rev-vdW-DF2 predicts that Ni(cyclo[C(CHCH<sub>3</sub>)CHCHCHCH])* on Ni(111) has a d<sub>min</sub>(Ni_ads-Ni_surf) of 2.23 Å, a smallest bond length between C of the adsorbate and Ni of the surface of 1.99 Å, an intramolecular Ni–C bond length of the adsorbed species of 1.92 Å and a longest C–C bond in the adsorbed species of 1.52 Å.

harmonic transition-state theory on RPBE//rev-vdW-DF2 gives the elementary step SiClF<sub>3</sub>* + * → SiClF<sub>2</sub>* + F* on Mo<sub>3</sub>Si(110) with Si termination (remark: the reactant is unbound in this method, so this means little) a decadic logarithm of the forward rate coefficient in s⁻¹ at 200 °C of 0.6, a decadic logarithm of the forward rate coefficient in s⁻¹ at 300 °C of 2.6 and a decadic logarithm of the forward rate coefficient in s⁻¹ at 400 °C of 3.9.

r2SCAN+rVV10//rev-vdW-DF2 predicts that the (103) face of NbAl<sub>3</sub> in No. 139 (outer planes as cut: Al/Al/Nb/Al at depths of 0.0/0.6/1.2/1.7 Å, axes: 3.8 × 3.8 × 8.6 Å) (remark: not checked against measurements) has an E<sub>vac</sub> − E<sub>F</sub> of 4.48 eV.

optB88-vdW//rev-vdW-DF2 gives the reaction HCHO* → CH2* + O* on Si-terminated IrSi(011) (axes b < a < c) (remark: the same calculation in rev-vdW-DF2 missed its lab check) an activation barrier relative to the adsorbed reactant of 1.14 eV and a transition-state energy referenced to the vapour-phase reactant of -0.65 eV.

r2SCAN+rVV10 predicts that a shorted capacitor of wurtzite Al0.67Sc0.33N (0001) between Al(111) electrodes (8 cation planes thick, ordered alloy with zigzag chains of the rarer cation, fcc Al strained to fit the film, abrupt single-domain model, with 1/3 N removed for each outermost cation at its top interface, polarized away from the top interface, at the interface that the polarization points away from) (remark: not checked against measurements) has a surface density of contacts between the film's N and the electrode's Al of 7.2 per nm², a closest N(film)···Al(electrode) contact of 1.93 Å, a mean interfacial bond length between film N and electrode Al of 1.93 Å, a surface density of contacts between the film's Sc and the electrode's Al of 10.9 per nm², a closest Sc(film)···Al(electrode) contact of 2.87 Å and a mean interfacial bond length between film Sc and electrode Al of 3.15 Å.

rev-vdW-DF2//r2SCAN+rVV10 gives the reaction HF(g) → HF(surface, split or whole) on initially bare m-HfO<sub>2</sub>(-111) after adsorption of 0.8 HF/nm² (periodic surface cell, 1.31 nm² in area) (remark: not checked against measurements; a rebuilt layer, which a real surface needn't reach) an integral reaction energy at this coverage, averaged from zero coverage of -1.96 eV.

PBE0-D3(BJ)//ωB97X-D3(BJ) gives the gas-phase reaction Si(CH3)3(N(CH3)2) + Si(OH)3(Si(OH)3) → Si(CH3)3(Si(OH)3) + Si(OH)3(N(CH3)2) (second reactant: a molecular model of an oxygen vacancy, which is an Si-Si bond; surface modeled: silica) (remark: not checked against measurements; part of the path wasn't followed, so the barrier may be higher) an activation enthalpy ΔH‡ at 298 K for the singlet pathway from isolated reactants of 101.4 kJ/mol.

r2SCAN+rVV10//rev-vdW-DF2 predicts that CuP<sub>10</sub> in No. 2 (remark: not checked against measurements) has a ΔH<sub>f</sub>(298 K) from Cu(s) and P(s, black), harmonic approximation of -0.071 eV per atom.

transition-state theory on ωB97M-V//r2SCAN+rVV10 gives the reaction SiH3Cl(g) → SiH3* + Cl* (dissociative adsorption; SiH3 goes to the Ge atom and Cl to the Si atom) at the two atoms of one dimer (bare Si and bare Ge) on hydrogen-passivated (2×1) reconstruction of the silicon (001) surface, outside the reaction site (slab model with a 2.36 nm² lateral cell) (remark: r2SCAN+rVV10 missed its lab check on barriers) a log10(rate/s⁻¹) per free site from the gas at 1 Torr, 400 °C of 3.1, a log10(rate/s⁻¹) per free site from the gas at 1 Torr, 600 °C of 2.9, a log10(rate/s⁻¹) per free site from the gas at 1 Torr, 800 °C of 2.8, a log10(rate/s⁻¹) per free site from the gas at 1 Torr, 1000 °C of 2.7, a log10[k(400 °C)/s⁻¹], starting from the adsorbed state of 9.6 and a log10[k(600 °C)/s⁻¹], starting from the adsorbed state of 10.1.

a mean-field microkinetic model on optB88-vdW//rev-vdW-DF2 (worse than guessing on published processes) gives thermal ALD of Ru on Ru(0001) from Ru(cymene)(chd), then CH3CH2I, then H2 (doses: 10 Pa for 2 s then 100 Pa for 10 s then 100 Pa for 10 s, with 5 s purges, chd: 1,3-cyclohexadiene, cymene: p-cymene) (remark: this model missed its lab check; the model has no sink for the precursor's carbon, so any that stays limits growth; no growth of Ru, with solid C favoured; that may be false, as this functional puts deposition too far uphill) a net growth per cycle (GPC) of Ru at 300 °C of 0.0076 atoms/nm².

HSE predicts that the H<sub>i</sub> defect in w-AlN (energetically preferred configuration in each charge state) (remark: not checked against measurements) has a lowest eigenvalue of the elastic dipole tensor in charge state -1, with the Fermi level at the VBM (positive for lattice expansion) of 2.5 eV, an intermediate principal component of the defect elastic dipole in charge state -1, Fermi energy at the valence-band maximum, positive for a defect that expands the host of 6.9 eV and an elastic dipole tensor, max. principal value (q = -1, E<sub>F</sub> at VBM, > 0 for expansion) of 6.9 eV.

ωB97M-V predicts that the gas-phase reaction Ti(vinyl)Cl3 → TiHCl3 + C2H2 has a modulus of the imaginary harmonic frequency of the transition structure of 110 cm^-1, a TS C-H bond distance (cleaving bond) of 2.014 Å, a TS Ti-C bond distance (cleaving bond) of 2.427 Å and a d(Ti-H) of the forming bond in the transition state of 1.655 Å.

LAK ΔSCF on r2SCAN geometries gives an In atom (neighbours O at 2.12, 2.13, 2.17, 2.19, 2.20 and 2.36 Å; nearest metal In at 3.22 Å; 3.09 Å from the defect) at interstitial H (charge +1; as a hydroxyl; nearest metals In at 2.5 Å, In at 2.6 Å, In at 2.9 Å, In at 3.1 Å and In at 3.3 Å) in amorphous form of In<sub>2</sub>O<sub>3</sub> (remark: not checked against measurements; a learned potential made the glass; the structure isn't a minimum in HSE06; without the cell's charged background, about 0.2 eV higher per unit of positive charge) an In 3d XPS binding energy shift vs. the mean over In atoms in the defect-free film of 0.39 eV.

r2SCAN+rVV10//rev-vdW-DF2 predicts that the elementary step CH<sub>2</sub>OH* + * → HCHO* + H* on RuAl(100) with Al termination (remark: the same calculation in rev-vdW-DF2 missed its lab check) has an activation barrier relative to the adsorbed reactant of 0.59 eV.

HSE predicts that BaMg<sub>4</sub>Ge<sub>3</sub> in No. 123 (at the r2SCAN equilibrium geometry) (remark: its Fermi surface is small, so slight doping could change this greatly) has a Sharvin conductance per unit area through the (001) plane of 0.0293 ×10¹⁵ S/m², a Sharvin conductance per unit area through the (100) plane of 0.0311 ×10¹⁵ S/m², a Sharvin conductance per unit area through the (110) plane of 0.0347 ×10¹⁵ S/m², a Sharvin conductance per unit area through the (101) plane of 0.0324 ×10¹⁵ S/m² and a Sharvin conductance per unit area through the (111) plane of 0.0344 ×10¹⁵ S/m².

ωB97M-V/SMD//B3LYP-D4 with no outer waters predicts that [MoO<sub>2</sub>(C<sub>2</sub>H<sub>3</sub>O<sub>3</sub>)(OH)(H<sub>2</sub>O)] in aqueous solution (distorted octahedral, singlet, ligand bound by 1 alcohol OH and 1 carboxyl O, protonated at coordinated alcohol O; ligand, in any protonation state: glycolate) has a Wiberg bond order between molybdenum and the coordinated carboxyl oxygen of 0.49, a Wiberg bond order from Mo to the ligand's alcohol OH of 0.20, a minimum Mo=O Wiberg bond order of 1.74, a largest Mo=O Wiberg bond index of 1.78, a molybdenum–hydroxo Wiberg bond order (WBO) of 0.80 and a Wiberg bond index for Mo–O(aqua) of 0.17.